DFT results

With revPBE+D3(BJ), we obtain for MgZnO2 [P3m1, #156] an energy relative to the Pmn21 structure of -2.60 meV/atom.